Computed values

| crystal | space group | method | result |
|---|---|---|---|
| Ca2Pd2Pt | Immm | DFT-r2SCAN | imaginary dielectric function ε_2 (interband only) at 0.5 eV 56; imaginary dielectric function ε_2 (interband only) at 0.75 eV 38; imaginary dielectric function ε_2 (interband only) at 1 eV 24; imaginary dielectric function ε_2 (interband only) at 1.25 eV 23; imaginary dielectric function ε_2 (interband only) at 1.5 eV 15; imaginary dielectric function ε_2 (interband only) at 2 eV 11 |
| PON₃H₆ | P2₁/c | r2SCAN+rVV10 | V_zz at the P nucleus -1.28 ×10²¹ V/m²; asymmetry parameter of the electric field gradient at P 0.30; V_zz at the O nucleus 8.09 ×10²¹ V/m²; asymmetry parameter of the electric field gradient at O 0.22; O quadrupolar coupling constant C_Q (absolute value) 5.01 MHz; highest NQR transition frequency for O 1.49 MHz |